| Compound | Space group | System | Theory | Remark | Formation energy [eV/atom] | expt. |
|---|---|---|---|---|---|---|
| TaVO5 | I4mm, no. 107 | - | PW91 | - | -2.5 | - |
| PVSe4 | P-6m2, no. 187 | - | DFT-LDA | doubtful | -0.2 | - |
| ReSTe | P-6m2, no. 187 | - | DFT-LDA | doubtful: it includes the strain energy of another functional's geometry | -0.1 | - |
| Na2LiInP2 | P-4m2, no. 115 | - | PW91 | - | -0.5 | - |
| Zr2CuAuIn | Cmmm, no. 65 | - | MACE-MPA-0 (machine-learned potential) | - | -0.4 | - |
| AlB4N5 | Cm | - | rev-vdW-DF2 | - | -1.2 | - |
| monoclinic Ag2Te | - | - | DFT-LDA | doubtful: it includes the strain energy of another functional's geometry | 0.0 | formation enthalpy -36 kJ/mol, or -0.124 eV/atom (298.15 K) |
| Fe3Ni3AlSb | Amm2, no. 38 | - | AM05 | doubtful: it includes the strain energy of another functional's geometry | -0.1 | - |
| CoPdSi2 | P21 | - | GGA-PBE | doubtful: it includes the strain energy of another functional's geometry | -0.4 | - |
| rutile VO2 | P42/mnm | - | GGA-PBEsol | - | -2.4 | formation enthalpy -713 kJ/mol (tetragonal) |
| scheelite-type TlTcO4 | - | - | RPBE | doubtful: it includes the strain energy of another functional's geometry | -1.3 | - |
| Al3GaO6 | R32 | R32 order with 39% unlike pairs | MACE-MPA-0 (machine-learned potential) | - | -2.9 | - |
| InNa7O4 | P2/m | - | MACE-MPA-0 (machine-learned potential) | doubtful: it relaxed to a cell whose proportions differ from the given one's by over 8% | -1.0 | - |
| Ge11C | Cm | - | revTPSS | doubtful: it includes the strain energy of another functional's geometry | 0.2 | - |
| InNbC2 | P3m1, no. 156 | P3m1 order with 25% unlike pairs | GGA-PBE | doubtful: it includes the strain energy of another functional's geometry | 0.6 | - |
| Si3C2Ge | P3m1, no. 156 | - | DFT-LDA | doubtful: it includes the strain energy of another functional's geometry | 0.2 | - |
| ScTe | P63/mmc, no. 194 | - | revTPSS | doubtful: it includes the strain energy of another functional's geometry | -1.2 | - |
| InGa4AlP6 | P3m1, no. 156 | - | MACE-MPA-0 (machine-learned potential) | - | -0.4 | - |
| Cd2CrGe2 | Imm2, no. 44 | - | PET-OMat-S (machine-learned potential) | - | 0.4 | - |
| HgCd2SeTe2 | P3m1 | - | SevenNet-l3i5 (machine-learned potential) | - | -0.4 | - |
| Na4AgCoO4 | Pmn21, no. 31 | - | PBE+U | - | -1.3 | - |
| Ti2Cl3Br3 | Pm, no. 6 | - | PBE+D3(BJ) | - | -1.6 | - |
| LuVHg | Fmm2 | - | GGA-PBEsol | - | 0.0 | - |
| Pb2SnTiO6 | P4/mmm, no. 123 | - | GGA-PBEsol | - | -1.9 | - |